Relaxed structures from a DFT study of interstitial H near the interface of ZrO2/SiO2 on Si(001)

They can include metastable forms and reference structures, such as a clean host or a free molecule. Learned potentials proposed many of the starting structures, and made any amorphous part.

A periodic cell (H5O130Si122Zr33, charge +1), relaxed in r2SCAN:
290
Lattice="10.8885 0 0 0 10.8885 0 1.0815 -0.3679 38.1182" pbc="T T T"
O 2.86 2.732 0.136
O 8.325 8.111 0.207
Si 4.038 3.858 0.3
Si 9.461 9.273 0.304
Si 1.599 1.736 0.43
Si 2.004 7.048 0.41
Si 4.104 9.382 0.434
Si 7.205 6.973 0.523
Si 7.516 1.803 0.591
Si 9.188 3.581 0.623
Si 2.831 0.053 1.628
Si 0.246 8.152 1.574
Si 8.483 0.025 1.744
Si 5.678 2.785 1.67
Si 3.036 5.462 1.744
Si 8.316 5.387 1.818
Si 5.636 8.198 1.764
Si 0.11 2.768 1.869
Si 4.276 1.38 2.994
Si 9.789 6.796 3.025
Si 1.538 9.537 3.023
Si 1.567 4.158 3.094
Si 7.036 9.575 3.074
Si 9.792 1.3 3.216
Si 6.933 4.105 3.18
Si 4.35 6.806 3.152
Si 5.633 0.032 4.409
Si 2.936 2.74 4.4
Si 2.92 8.193 4.41
Si 8.409 8.17 4.396
Si 8.357 2.711 4.464
Si 0.222 5.493 4.466
Si 0.264 10.842 4.518
Si 5.654 5.47 4.558
Si 1.615 1.376 5.816
Si 6.988 1.367 5.808
Si 4.26 4.084 5.827
Si 9.741 4.096 5.802
Si 1.576 6.85 5.809
Si 7.065 6.84 5.832
Si 4.292 9.546 5.791
Si 9.742 9.503 5.821
Si 8.37 0.002 7.141
Si 2.959 0.022 7.189
Si 0.223 2.733 7.16
Si 5.645 2.735 7.167
Si 2.92 5.476 7.161
Si 8.402 5.455 7.193
Si 0.214 8.165 7.192
Si 5.67 8.195 7.166
Si 9.725 1.365 8.506
Si 1.572 4.12 8.521
Si 7.009 4.087 8.529
Si 4.303 6.813 8.522
Si 1.578 9.534 8.532
Si 7.037 9.551 8.534
Si 4.323 1.384 8.555
Si 9.754 6.814 8.568
Si 5.705 0.03 9.9
Si 11.065 -0.013 9.864
Si 8.358 2.712 9.885
Si 2.964 2.789 9.87
Si 11.11 5.449 9.916
Si 5.658 5.451 9.895
Si 2.96 8.183 9.889
Si 8.378 8.185 9.911
Si 1.569 1.389 11.113
Si 9.698 4.089 11.229
Si 4.364 9.541 11.23
Si 7.038 1.362 11.322
Si 4.328 4.108 11.308
Si 1.594 6.824 11.254
Si 7.001 6.821 11.257
Si 9.715 9.546 11.305
Si 2.979 0.092 12.436
Si 11.071 2.666 12.481
Si 2.975 5.516 12.642
Si 8.356 5.468 12.608
Si 11.12 8.182 12.614
Si 8.34 -0.028 12.741
Si 5.689 2.732 12.695
Si 5.692 8.188 12.666
Si 1.543 4.047 13.765
Si 1.68 9.614 13.782
Si 4.292 1.313 13.971
Si 9.792 1.339 13.982
Si 9.745 6.823 13.971
Si 7.034 4.123 14.062
Si 4.266 6.92 14.08
Si 7.01 9.488 14.197
Si 2.637 2.512 15.112
Si 10.954 5.201 15.121
Si 0.569 0.191 15.201
Si 8.748 2.994 15.249
Si 5.87 5.766 15.333
Si 3.288 8.77 15.253
Si 5.1 10.4 15.285
Si 8.246 7.849 15.498
O 1.581 1.39 15.676
O 9.862 4.109 15.752
O 7.068 6.766 15.823
H 0.846 5.835 16.21
O 3.084 3.318 16.461
O 8.202 2.251 16.605
O 11.199 10.242 16.599
H 5.369 -0.056 16.688
O 5.13 5.373 16.739
O 2.49 8.631 16.721
O 8.92 8.101 16.993
Si 1.29 9.357 17.556
Si 2.619 3.39 18
O 6.52 3.597 18.049
Si 7.906 2.76 18.103
O 1.106 4.01 18.148
O 10.044 5.935 18.085
Si 5.329 4.681 18.166
Si 9.791 7.532 18.239
O 11.233 8.262 18.288
O 9.276 3.495 18.633
O 2.689 1.922 18.652
O 3.843 4.233 18.695
Si 10.549 4.529 18.721
O 1.983 10.266 18.707
O 7.512 1.525 19.047
O 5.914 5.669 19.322
Si 2.066 0.75 19.549
O 9.002 7.791 19.672
O 11.449 1.25 19.938
O 6.645 10.111 20.034
Si 7.537 0.565 20.322
O 10.832 4.797 20.303
O 9.118 0.241 20.569
Si 6.39 5.258 20.811
O 2.929 0.539 20.904
Si 10.405 1.024 21.123
O 7.814 4.556 21.076
H 2.142 5.484 21.245
Si 9.169 8.03 21.266
Zr 5.94 8.831 21.343
O 5.248 4.257 21.445
O 6.385 6.688 21.571
O 7.031 1.223 21.708
O 3.004 5.678 21.669
O 4.081 8.093 21.657
O 10.342 8.984 21.67
O 10.034 2.414 21.945
Zr 9.703 4.469 21.858
O 2.834 3.098 22.147
O 9.309 6.611 22.107
O 7.831 8.616 22.087
Si 3.889 4.271 22.243
O 1.46 7.63 22.207
O 11.101 0.298 22.407
Si 2.96 7.27 22.425
O 5.264 10.282 22.652
Zr 3.149 0.957 22.817
O 11.318 4.811 23.183
Zr 11.534 9.23 23.224
Zr 7.583 6.663 23.394
O 2.595 9.87 23.358
Zr 6.562 0.857 23.604
O 4.858 1.961 23.673
O 1.636 1.788 23.845
O 3.831 4.642 23.832
O 6.466 5.025 23.895
Zr 10.43 1.531 24.049
O 8.864 4.865 23.977
O 3.357 7.223 24.04
O 8.405 1.98 24.075
O 5.868 7.644 24.11
Zr 1.838 3.808 24.249
Zr 4.448 9.234 24.326
Zr 10.415 6.014 24.822
O 11.466 7.823 24.777
O 10.637 10.592 24.831
O 8.734 7.463 24.863
O 6.264 10.145 24.967
Zr 7.512 3.618 25.122
Zr 5.037 5.937 25.073
O 3.734 0.27 25.198
O 10.984 3.087 25.33
O 6.577 1.676 25.633
O 1.376 5.457 25.554
Zr 4.539 2.189 25.866
O 2.722 3.036 25.988
O 5.576 4.012 26
Zr 2.117 7.287 26.16
O 3.715 8.714 26.181
O 6.7 6.267 26.414
O 3.743 6.002 26.603
O 8.602 9.764 26.624
O 9.784 5.996 26.701
Zr 6.811 -0.229 26.881
Zr 8.3 7.588 26.887
Zr 10.514 10.412 26.932
O 1.487 0.782 26.993
O 7.995 3.742 27.022
O 1.284 9.118 27.018
O 9.932 1.464 27.141
Zr 3.026 10.441 27.079
Zr 0.938 2.731 27.267
O 4.729 0.853 27.479
O 6.481 8.826 27.69
Zr 6.507 4.902 28.013
O 9.976 7.952 28.138
O 1.873 6.84 28.192
O 7.288 1.125 28.322
O 10.4 3.933 28.322
O 2.264 3.737 28.45
O 4.918 3.633 28.54
Zr 8.907 2.485 28.566
Zr 3.364 5.448 28.644
O 8.019 6.192 28.667
Zr 9.96 5.875 28.909
O 5.212 6.374 28.973
O 2.807 9.659 29.035
O 10.612 10.34 29.027
Zr 0.835 8.519 29.156
Zr 5.616 1.862 29.376
O 0.862 1.879 29.51
O 7.306 3.469 29.555
Zr 5.782 8.316 29.558
O 5.428 10.498 29.837
O 3.716 1.499 30.023
O 11.052 6.96 30.28
Zr 2.325 2.95 30.379
O 9.237 1.86 30.462
O 2.874 5.096 30.522
O 7.395 8.195 30.561
Zr 3.615 10.355 30.712
Zr 10.88 0.485 30.785
O 9.552 4.663 30.908
O 4.438 8.474 31.081
O 0.936 9.382 31.062
O 5.836 2.511 31.415
Zr 7.916 3.256 31.599
O 1.941 0.893 31.783
O 1.04 3.688 31.858
Si 7.699 8.409 32.139
O 3.507 3.384 32.242
Si 10.569 4.518 32.151
O 7.062 4.957 32.253
O 2.417 7.22 32.45
O 9.166 7.863 32.407
Zr 11.164 7.907 32.373
O 9.859 0.077 32.476
O 7.436 9.958 32.497
Si 4.829 2.6 32.701
Zr 2.52 5.186 32.675
O 7.793 1.705 32.817
O 11.22 5.836 32.805
O 3.172 9.847 32.884
O 4.256 1.109 33.046
O 6.501 7.594 32.962
Si 8.383 0.241 33.127
Si 2.732 0.494 33.176
O 4.728 5.941 33.175
Zr 4.07 7.972 33.201
O 9.742 3.614 33.255
Si 6.376 5.942 33.304
O 5.44 3.308 34.033
O 11.187 8.745 34.159
O 1.912 0.794 34.495
O 2.407 5.214 34.627
O 8.238 0.065 34.743
O 7.191 5.829 34.706
Si 9.973 3.446 34.923
O 3.39 7.615 35.033
O 11.5 2.891 35.25
O 8.776 2.511 35.431
O 9.242 7.476 35.438
O 3.478 2.549 35.499
O 9.636 4.921 35.478
Si 1.948 1.965 35.635
Si 5.107 2.801 35.572
Si 10.731 8.154 35.592
O 6.189 1.57 35.714
Si 8.482 6.063 35.683
Si 2.411 6.455 35.671
Si 7.802 1.246 35.763
O 11.795 6.986 35.937
O 5.435 3.813 36.806
O 10.797 9.238 36.82
O 1.864 1.272 37.093
O 2.845 5.881 37.121
O 7.86 5.995 37.177
O 8.161 0.79 37.255
H 5.832 9.581 37.337
H 10.746 3.629 37.405
O 4.105 7.875 38.069

A periodic cell (H5O130Si122Zr33, charge +1), relaxed in r2SCAN:
290
Lattice="10.8885 0 0 0 10.8885 0 1.0815 -0.3679 38.1182" pbc="T T T"
O 2.859 2.725 0.125
O 8.322 8.104 0.193
Si 4.038 3.848 0.29
Si 9.461 9.264 0.292
Si 1.599 1.727 0.419
Si 2.003 7.039 0.402
Si 4.1 9.374 0.424
Si 7.203 6.966 0.51
Si 7.515 1.794 0.585
Si 9.184 3.572 0.614
Si 2.828 0.044 1.619
Si 0.243 8.142 1.564
Si 8.482 0.015 1.734
Si 5.675 2.775 1.662
Si 3.035 5.452 1.733
Si 8.312 5.379 1.807
Si 5.633 8.19 1.752
Si 0.108 2.757 1.857
Si 4.271 1.372 2.985
Si 9.784 6.787 3.014
Si 1.533 9.529 3.013
Si 1.563 4.15 3.082
Si 4.346 6.798 3.141
Si 7.031 9.566 3.062
Si 9.789 1.292 3.206
Si 6.928 4.098 3.169
Si 5.628 0.023 4.397
Si 2.929 2.732 4.389
Si 2.914 8.184 4.399
Si 8.403 8.161 4.384
Si 8.351 2.702 4.453
Si 0.216 5.483 4.454
Si 5.648 5.461 4.548
Si 0.258 10.833 4.508
Si 1.607 1.368 5.805
Si 6.981 1.359 5.796
Si 4.252 4.076 5.815
Si 9.733 4.087 5.791
Si 1.569 6.841 5.797
Si 7.058 6.831 5.821
Si 4.285 9.538 5.779
Si 9.734 9.494 5.81
Si 8.361 -0.007 7.129
Si 0.214 2.724 7.149
Si 2.91 5.467 7.15
Si 2.951 0.013 7.178
Si 5.636 2.725 7.154
Si 8.393 5.446 7.181
Si 0.205 8.155 7.179
Si 5.661 8.187 7.154
Si 4.313 1.376 8.543
Si 9.716 1.357 8.494
Si 1.561 4.112 8.509
Si 6.998 4.079 8.516
Si 4.292 6.806 8.51
Si 1.568 9.525 8.519
Si 7.026 9.544 8.522
Si 9.744 6.805 8.556
Si 5.692 0.021 9.889
Si 11.055 -0.023 9.851
Si 8.346 2.703 9.871
Si 2.951 2.78 9.859
Si 5.646 5.442 9.881
Si 11.098 5.439 9.904
Si 2.948 8.176 9.877
Si 8.367 8.177 9.898
Si 1.557 1.379 11.102
Si 9.684 4.079 11.216
Si 1.583 6.817 11.241
Si 6.987 6.815 11.241
Si 4.349 9.534 11.219
Si 7.026 1.355 11.309
Si 4.314 4.102 11.295
Si 9.704 9.537 11.291
Si 2.963 0.084 12.43
Si 11.055 2.654 12.467
Si 2.961 5.51 12.63
Si 8.34 5.46 12.59
Si 11.107 8.172 12.603
Si 8.328 -0.038 12.725
Si 5.674 2.725 12.68
Si 5.676 8.179 12.651
Si 1.526 4.04 13.746
Si 1.664 9.605 13.776
Si 4.277 1.31 13.961
Si 9.776 1.327 13.97
Si 7.015 4.121 14.044
Si 9.728 6.812 13.955
Si 4.252 6.915 14.07
Si 6.995 9.48 14.177
Si 2.62 2.512 15.098
Si 10.933 5.185 15.105
Si 0.555 0.183 15.196
Si 8.722 2.983 15.225
Si 3.279 8.768 15.245
Si 5.852 5.761 15.326
Si 5.09 10.397 15.269
Si 8.229 7.842 15.474
O 1.566 1.386 15.655
O 9.841 4.091 15.732
O 7.053 6.761 15.813
H 0.827 5.816 16.194
O 3.048 3.32 16.449
O 8.146 2.239 16.57
O 11.2 10.248 16.605
H 5.364 -0.064 16.674
O 5.109 5.372 16.732
O 2.493 8.641 16.72
O 8.911 8.108 16.963
Si 1.288 9.354 17.558
Si 2.583 3.381 17.99
O 6.486 3.593 18.042
O 10.014 5.929 18.046
Si 7.865 2.748 18.071
O 1.067 3.992 18.134
Si 5.288 4.671 18.158
Si 9.779 7.527 18.205
O 11.225 8.248 18.263
O 2.659 1.904 18.626
O 9.24 3.479 18.579
O 3.812 4.211 18.68
Si 10.506 4.518 18.685
O 1.972 10.246 18.732
O 7.49 1.513 19.025
O 5.849 5.659 19.327
Si 2.063 0.744 19.554
O 8.986 7.796 19.635
O 11.453 1.24 19.963
O 6.638 10.113 20.038
Si 7.535 0.568 20.31
O 10.727 4.775 20.273
O 9.117 0.236 20.544
Si 6.337 5.233 20.806
O 2.939 0.564 20.909
O 7.786 4.537 20.993
Si 10.396 1.008 21.131
Si 9.187 8.012 21.227
Zr 5.964 8.822 21.346
O 5.312 4.15 21.484
O 6.365 6.668 21.57
O 10.414 8.902 21.624
O 7.067 1.237 21.702
Zr 9.596 4.432 21.791
O 3.28 5.733 21.754
O 4.104 8.233 21.916
O 10.056 2.411 21.961
O 9.275 6.582 22.053
O 7.861 8.616 22.069
O 2.88 3.13 22.248
Si 3.934 4.343 22.265
O 1.511 7.513 22.317
O 11.033 0.254 22.424
H 0.932 5.774 22.545
Si 3.042 7.16 22.469
O 5.315 10.317 22.642
Zr 3.19 0.977 22.82
O 11.421 5.011 23.034
Zr 0.665 9.184 23.227
Zr 7.61 6.673 23.392
O 2.559 9.901 23.361
Zr 6.601 0.847 23.6
O 4.915 1.955 23.683
O 1.632 1.771 23.832
O 3.912 4.579 23.919
O 8.955 4.82 23.94
O 6.543 5.029 23.928
Zr 10.448 1.505 24.056
O 8.437 1.969 24.078
O 3.384 7.193 24.132
O 5.908 7.635 24.115
Zr 1.932 3.773 24.248
Zr 4.444 9.199 24.241
O 11.453 7.788 24.8
O 10.657 10.559 24.831
Zr 10.411 5.974 24.917
O 8.751 7.417 24.894
O 6.263 10.137 24.963
Zr 7.554 3.598 25.135
Zr 5.072 5.932 25.097
O 3.736 0.291 25.159
O 11.001 3.188 25.239
O 1.422 5.449 25.531
O 6.619 1.667 25.637
Zr 4.588 2.181 25.837
O 2.745 3.023 25.96
O 5.625 3.999 26.028
Zr 2.164 7.293 26.134
O 3.743 8.741 26.153
O 6.719 6.264 26.451
O 3.782 5.998 26.624
O 8.617 9.757 26.625
O 9.79 5.962 26.76
Zr 6.81 -0.253 26.869
Zr 8.3 7.591 26.928
Zr 10.531 10.419 26.918
O 1.493 0.804 26.963
O 8.035 3.739 27.029
O 1.297 9.124 26.997
Zr 3.038 10.452 27.035
O 9.953 1.492 27.067
Zr 0.949 2.753 27.24
O 4.751 0.844 27.452
O 6.511 8.8 27.693
Zr 6.524 4.887 28.028
O 1.909 6.855 28.181
O 9.984 7.938 28.155
O 7.31 1.108 28.309
O 10.42 3.919 28.329
O 2.284 3.729 28.422
Zr 8.928 2.458 28.553
O 4.936 3.625 28.561
Zr 3.38 5.451 28.643
O 8.025 6.189 28.7
Zr 9.962 5.857 28.95
O 5.227 6.36 28.993
O 2.815 9.671 29.007
O 10.622 10.346 29.01
Zr 0.854 8.513 29.135
Zr 5.634 1.845 29.369
O 0.875 1.873 29.492
O 7.337 3.449 29.547
Zr 5.795 8.305 29.561
O 5.437 10.487 29.82
O 3.731 1.492 30.008
O 11.085 6.952 30.278
Zr 2.338 2.943 30.362
O 9.258 1.849 30.456
O 2.861 5.084 30.512
O 7.412 8.2 30.556
Zr 3.616 10.347 30.69
Zr 10.899 0.478 30.774
O 9.574 4.656 30.91
O 0.958 9.375 31.043
O 4.441 8.468 31.07
O 5.859 2.489 31.407
Zr 7.936 3.24 31.594
O 1.958 0.886 31.766
O 1.057 3.666 31.858
Si 7.721 8.398 32.134
O 3.531 3.377 32.218
Si 10.591 4.503 32.153
O 7.073 4.942 32.237
O 2.433 7.209 32.442
O 9.187 7.846 32.392
Zr 11.187 7.898 32.359
O 9.88 0.064 32.466
O 7.459 9.944 32.501
Si 4.846 2.587 32.689
Zr 2.541 5.173 32.668
O 7.816 1.692 32.813
O 11.241 5.824 32.799
O 6.518 7.581 32.948
O 3.179 9.838 32.872
O 4.268 1.101 33.038
Si 8.408 0.229 33.124
Si 2.745 0.485 33.163
O 4.741 5.932 33.16
Zr 4.082 7.966 33.194
O 9.754 3.604 33.252
Si 6.389 5.93 33.289
O 5.452 3.299 34.021
O 11.197 8.737 34.146
O 1.919 0.788 34.477
O 2.423 5.201 34.619
O 8.264 0.057 34.74
O 7.204 5.815 34.69
Si 9.983 3.438 34.921
O 3.402 7.603 35.024
O 11.511 2.883 35.243
O 8.784 2.505 35.428
O 9.25 7.468 35.423
O 3.488 2.536 35.486
O 9.648 4.914 35.472
Si 1.957 1.954 35.623
Si 5.117 2.789 35.56
Si 10.739 8.144 35.579
O 6.199 1.558 35.697
Si 8.491 6.054 35.672
Si 2.421 6.444 35.661
Si 7.813 1.237 35.756
O 11.805 6.977 35.92
O 5.442 3.799 36.795
O 10.803 9.227 36.808
O 1.871 1.258 37.079
O 2.849 5.871 37.112
O 8.163 0.78 37.249
O 7.862 5.989 37.162
H 5.827 9.573 37.325
H 10.741 3.618 37.395
O 4.099 7.869 38.059

A periodic cell (H5O130Si122Zr33, charge +1), relaxed in r2SCAN:
290
Lattice="10.8885 0 0 0 10.8885 0 1.0815 -0.3679 38.1182" pbc="T T T"
O 2.851 2.723 0.13
O 8.312 8.104 0.201
Si 4.028 3.849 0.297
Si 9.451 9.264 0.299
Si 1.589 1.728 0.419
Si 1.991 7.035 0.402
Si 4.089 9.371 0.427
Si 7.194 6.965 0.514
Si 7.504 1.793 0.584
Si 9.174 3.57 0.617
Si 2.815 0.041 1.619
Si 0.232 8.137 1.567
Si 8.467 0.013 1.736
Si 5.664 2.77 1.665
Si 3.02 5.449 1.738
Si 8.299 5.375 1.81
Si 5.621 8.185 1.755
Si 0.095 2.753 1.86
Si 4.259 1.366 2.986
Si 9.772 6.782 3.017
Si 1.521 9.523 3.015
Si 1.55 4.144 3.085
Si 4.333 6.793 3.144
Si 7.019 9.561 3.064
Si 9.776 1.287 3.208
Si 6.916 4.092 3.173
Si 5.613 0.015 4.4
Si 2.916 2.724 4.391
Si 2.901 8.177 4.402
Si 8.389 8.153 4.386
Si 8.338 2.694 4.456
Si 0.202 5.475 4.457
Si 0.244 10.825 4.51
Si 5.633 5.453 4.55
Si 6.968 1.349 5.798
Si 1.594 1.359 5.807
Si 4.238 4.066 5.818
Si 9.72 4.078 5.794
Si 1.555 6.832 5.799
Si 7.044 6.823 5.823
Si 4.271 9.53 5.782
Si 9.72 9.484 5.812
Si 8.345 -0.02 7.132
Si 2.936 0.003 7.18
Si 5.622 2.714 7.157
Si 11.088 2.713 7.151
Si 8.378 5.435 7.182
Si 2.894 5.455 7.152
Si 11.078 8.143 7.181
Si 5.646 8.176 7.157
Si 9.701 1.343 8.494
Si 4.298 1.365 8.545
Si 1.546 4.098 8.515
Si 6.984 4.066 8.518
Si 4.278 6.792 8.51
Si 1.553 9.512 8.519
Si 7.01 9.531 8.526
Si 9.728 6.792 8.559
Si 5.675 0.009 9.892
Si 11.039 -0.037 9.851
Si 8.331 2.687 9.871
Si 2.936 2.765 9.863
Si 5.628 5.426 9.881
Si 11.079 5.424 9.909
Si 2.932 8.16 9.875
Si 8.35 8.16 9.901
Si 1.542 1.361 11.104
Si 9.668 4.058 11.221
Si 1.568 6.801 11.241
Si 6.968 6.795 11.243
Si 4.329 9.519 11.218
Si 7.009 1.343 11.311
Si 4.3 4.086 11.299
Si 9.689 9.521 11.291
Si 2.942 0.062 12.434
Si 11.044 2.635 12.472
Si 8.312 5.429 12.594
Si 2.944 5.493 12.632
Si 5.654 8.163 12.646
Si 11.092 8.155 12.601
Si 8.312 -0.053 12.721
Si 5.658 2.708 12.689
Si 1.518 4.017 13.754
Si 1.643 9.586 13.788
Si 9.711 6.783 13.936
Si 4.26 1.287 13.961
Si 9.762 1.306 13.971
Si 6.989 4.1 14.069
Si 4.23 6.903 14.069
Si 6.973 9.466 14.165
Si 2.612 2.488 15.109
Si 10.917 5.165 15.098
Si 0.537 0.167 15.208
Si 8.71 2.956 15.232
Si 5.822 5.757 15.339
Si 3.258 8.75 15.256
Si 5.074 10.376 15.273
Si 8.211 7.823 15.436
O 1.55 1.369 15.664
O 9.831 4.069 15.731
O 7.038 6.749 15.805
H 0.82 5.807 16.174
O 3.064 3.276 16.465
O 8.165 2.195 16.582
O 11.185 10.238 16.624
H 5.354 -0.081 16.675
O 2.469 8.625 16.735
O 5.061 5.426 16.752
O 8.92 8.096 16.912
Si 1.268 9.341 17.575
O 6.506 3.648 17.939
Si 2.592 3.357 18.003
O 10.016 5.896 17.987
Si 7.848 2.758 18.059
O 1.07 3.967 18.119
Si 9.76 7.486 18.149
Si 5.291 4.691 18.158
O 11.195 8.232 18.286
O 9.234 3.461 18.583
O 2.635 1.886 18.66
O 3.829 4.186 18.689
Si 10.505 4.497 18.662
O 1.948 10.219 18.765
O 7.372 1.585 19.048
O 5.89 5.649 19.332
Si 2.058 0.718 19.591
O 8.921 7.709 19.567
O 0.569 1.186 20.047
O 6.562 10.144 20.026
O 10.741 4.799 20.236
Si 7.478 0.59 20.291
O 9.07 0.244 20.409
Si 6.392 5.285 20.823
O 2.952 0.539 20.933
H 11.322 8.257 21.038
Si 10.3 0.994 21.121
O 7.837 4.623 21.096
Si 9.15 7.986 21.136
O 10.553 8.831 21.272
Zr 5.97 8.888 21.399
O 5.318 4.255 21.503
O 6.434 6.764 21.53
O 7.09 1.211 21.727
O 3.224 5.792 21.726
Zr 9.731 4.468 21.838
O 10.015 2.403 21.931
O 4.111 8.273 21.872
O 7.971 8.731 22.003
O 9.352 6.655 22.073
O 2.923 3.159 22.209
O 1.532 7.737 22.212
Si 3.919 4.422 22.251
O 10.729 0.14 22.447
Si 3.016 7.225 22.43
O 5.267 10.392 22.668
Zr 3.229 1.063 22.817
O 11.309 4.828 23.175
Zr 0.689 9.291 23.292
Zr 7.618 6.675 23.381
O 2.52 9.977 23.406
Zr 6.591 0.897 23.639
O 1.558 1.786 23.678
O 4.928 2.033 23.709
O 3.859 4.654 23.9
O 6.485 5.076 23.895
O 8.875 4.91 23.977
Zr 10.409 1.541 24.078
O 8.411 2.036 24.087
O 3.346 7.263 24.091
O 5.901 7.69 24.055
Zr 1.862 3.821 24.185
Zr 4.44 9.25 24.263
Zr 10.442 6.027 24.819
O 8.759 7.495 24.838
O 11.477 7.858 24.764
O 10.715 10.615 24.883
O 6.27 10.168 24.964
Zr 7.523 3.665 25.127
Zr 5.045 5.984 25.062
O 3.746 0.331 25.166
O 11.01 3.103 25.31
O 1.41 5.486 25.521
O 6.608 1.702 25.665
Zr 4.567 2.236 25.878
O 2.714 3.015 25.927
O 5.604 4.057 26.008
Zr 2.154 7.311 26.146
O 3.748 8.759 26.152
O 6.728 6.298 26.403
O 3.775 6.039 26.612
O 8.614 9.793 26.607
O 9.807 6.021 26.691
Zr 6.812 -0.211 26.881
Zr 8.318 7.62 26.875
O 1.502 0.8 27.014
O 8.024 3.773 27.022
O 1.312 9.133 27.01
Zr 10.527 10.419 26.963
O 9.946 1.484 27.129
Zr 3.05 10.471 27.054
Zr 0.955 2.749 27.24
O 4.75 0.863 27.471
O 6.51 8.834 27.688
Zr 6.527 4.926 28.004
O 10.003 7.991 28.116
O 1.891 6.85 28.184
O 7.314 1.137 28.326
O 10.426 3.955 28.31
O 2.3 3.736 28.419
O 4.943 3.633 28.515
Zr 8.93 2.505 28.563
Zr 3.379 5.459 28.633
O 8.044 6.221 28.654
Zr 9.981 5.897 28.893
O 5.231 6.379 28.974
O 2.834 9.673 29.016
O 10.636 10.358 29.043
Zr 0.869 8.534 29.151
Zr 5.638 1.875 29.371
O 0.868 1.903 29.513
O 7.325 3.488 29.548
Zr 5.798 8.328 29.551
O 5.447 10.508 29.829
O 3.735 1.512 30.014
O 11.065 6.982 30.268
Zr 2.34 2.961 30.364
O 9.253 1.876 30.461
O 2.876 5.105 30.506
O 7.408 8.2 30.556
Zr 3.631 10.366 30.699
Zr 10.901 0.505 30.792
O 9.569 4.676 30.895
O 4.45 8.485 31.073
O 0.97 9.395 31.059
O 5.853 2.526 31.409
Zr 7.933 3.27 31.593
O 1.962 0.907 31.775
O 1.056 3.697 31.852
Si 10.584 4.529 32.139
Si 7.712 8.419 32.132
O 3.523 3.398 32.227
O 7.075 4.972 32.24
O 2.429 7.232 32.441
O 9.18 7.877 32.4
Zr 11.179 7.921 32.364
O 9.872 0.087 32.474
O 7.449 9.969 32.482
Si 4.843 2.616 32.693
Zr 2.533 5.196 32.663
O 7.806 1.717 32.81
O 11.233 5.849 32.791
O 3.193 9.861 32.878
O 4.273 1.126 33.044
O 6.514 7.606 32.958
Si 8.393 0.252 33.117
Si 2.752 0.506 33.168
O 9.753 3.626 33.243
O 4.738 5.952 33.16
Zr 4.08 7.983 33.195
Si 6.386 5.953 33.292
O 5.446 3.325 34.029
O 11.194 8.752 34.154
O 1.921 0.801 34.482
O 2.414 5.217 34.614
O 8.242 0.069 34.733
O 7.196 5.832 34.695
Si 9.979 3.452 34.912
O 3.398 7.616 35.026
O 11.505 2.897 35.24
O 8.782 2.515 35.418
O 9.246 7.478 35.429
O 3.482 2.555 35.492
O 9.642 4.924 35.47
Si 1.951 1.969 35.624
Si 5.11 2.808 35.564
Si 10.735 8.155 35.584
O 6.192 1.577 35.699
Si 8.486 6.065 35.674
Si 2.416 6.456 35.66
Si 7.805 1.252 35.751
O 11.801 6.988 35.924
O 5.433 3.811 36.806
O 10.794 9.233 36.817
O 1.861 1.271 37.079
O 2.842 5.873 37.109
O 8.158 0.79 37.242
O 7.858 5.99 37.165
H 5.818 9.571 37.33
H 10.73 3.616 37.398
O 4.089 7.866 38.064
